formula; space group; system; theory; remark; isotropic ¹¹⁵In hyperfine coupling a [MHz]; axial ¹¹⁵In hyperfine coupling b (A∥ = a + 2b) [MHz]
bixbyite indium(III) oxide; No. 206; Ir(In) defect, charge +1, spin 1/2, on the In site with 6 O at a mean 2.18 Å, about Ci symmetry, nucleus: In with 6 O at 2.11 to 2.29 Å, 3.35 Å from the atom with the most spin, mean of 2 alike; HSE06 hybrid DFT; the isotropic part lacks core polarization; 151; 7.20
ZB indium phosphide; -; In(P) defect, charge 0, spin 1, about C3v symmetry, nucleus: In with 3 P at 2.53 to 2.56 Å and 1 In at 2.79 Å, 2.79 Å from the atom with the most spin, mean of 3 alike; HSE06 hybrid DFT; the isotropic part lacks core polarization; 292; 47.9